Calculated properties

Ga8Te5Se3 (space group Pm) (Pm order with 47% unlike pairs) was studied in DFT-LDA (remark: doubtful: it includes the strain energy of another functional's geometry), where its energy relative to the Pm order with 36% unlike pairs equals -8.047 meV/atom.